Simulation summary

| Compound | Space group | System | Method | Remark | Result |
|---|---|---|---|---|---|
| BH2OC(CH3)(CHC(CH3)(O))* → BHOC(CH3)(CHC(CH3)(O))* + H* on Ru(10-11) | - | - | RPBE//rev-vdW-DF2 | a lower, chelated state may have been missed; further bonds break past the saddle; the top lies below the separated reactants or products | E_TS − E_IS, with the adsorbed reactant as initial state -0.02 eV |
| Ag | Fm-3m | Nb on Ag's site at the 1/2⟨110⟩ edge dislocation, Burgers vector 1/2⟨110⟩, line along ⟨112⟩, glide plane (111), one defect per 9.9 Å of line | r²SCAN on PBEsol geometries | this method missed its lab check; only the best place tried, as it's hardly bound or is repelled | dislocation binding energy E_b (E_b > 0 means attraction) -0.03 eV |
| bare β-Si3N4(10-10) | - | surface N atom (bonded to 3 Si; 2.1 Å below the adsorbate-free surface's top heavy atom) beside intact adsorbed acetic acid, coverage 0.76 per nm² | r²SCAN ΔSCF on r²SCAN+rVV10 geometries | its lab check passed, but had no case like this; at best metastable, as a reacted form is lower; a bond of the surface opens | E_B(N 1s) (adsorbate-free surface E_vac = 0, calibrated to one experimental line) 403.03 eV; N 1s chemical shift referenced to the substrate's own N 1s line -0.48 eV; initial-state contribution to the substrate-referenced nitrogen 1s binding-energy shift -0.61 eV; screening component of the substrate-referenced nitrogen 1s binding-energy shift 0.13 eV |
| pair of identically oriented GaSe monolayers stacked as AbbA BccB | - | ε_xx = ε_yy = -4%, atomic planes listed from the bottom, A/B/C for anions and a/b/c for cations | rev-vdW-DF2 with spin-orbit coupling | not checked against measurements | average electrostatic potential at the top-layer atoms relative to the bottom-layer atoms -21.4 mV |
| Cu | Fm-3m | solute Sb on the (111) surface, unreconstructed, with the B step (close-packed, with a triangular microfacet), on the vicinal (332) surface with terraces 11.7 Å wide, one Sb per 7.6 Å of step, with Sb as an adatom on the terrace, in an hcp hollow | PBEsol | - | height h above the ideal (unrelaxed) terrace 1.95 angstrom; shortest Sb-Cu interatomic distance 2.50 angstrom |
| β-Ga2O3 | - | pair made of a Mg atom occupying a Ga lattice site and a Zn atom occupying a Ga lattice site, charge -1, spin 1/2, on the Ga site with 4 O at a mean 1.84 Å and the Ga site with 6 O at a mean 2.00 Å, about C1 symmetry, nucleus: Ga with 4 O at 1.83 to 1.86 Å, 3.3 Å from the atom with the most spin | HSE06 | the isotropic part lacks core polarization | isotropic hf interaction constant a of ⁶⁹Ga -15.4 MHz; b(⁶⁹Ga) (axial hf term, A∥ = a + 2b) 0.50 MHz |
| bare Ir(111) surface | - | band of the antisymmetric C-H stretch of CH3 bonded to C (4 modes per cell) at the reacting site after the step ZnEt2 → ZnEt* + Et*, cell area 1.0 nm² | r²SCAN+rVV10 | noisy force constants; the product may have lower forms | Cartesian interatomic force constant along the bond 28.6 eV/Å² |
| adsorbed SiH3SiH2SiH2 on the silicon-terminated (110) surface of Mo3Si already bearing 3.7 PF3 per square nanometer | - | surface cell area 1.35 nm² | optB88-vdW//rev-vdW-DF2 | the same calculation in rev-vdW-DF2 missed its lab check on clean surfaces; an adsorbate has partly split | change in E_ads with respect to the pristine surface (positive = less strongly bound) 0.61 eV |